crystal	space group	method	enthalpy of formation [eV/atom]
Ca<sub>2</sub>Cu<sub>2</sub>In	#71	DFT (r2SCAN)	-0.3
HfAgCu	#129	TM	0.0